We ran PBEsol on Al2 Cu1 (No. 71) and found that its electronic DOS in a window of about ±0.4 eV centered on the Fermi energy is 0.348 states/eV per atom. When a neutral Ga vacancy defect in Al1 As4 Ga3 (No. 221) (32-atom cell) is calculated with PBE, the electronic DOS in a window of about ±0.4 eV centered on the Fermi energy is 0.516 states/eV per atom.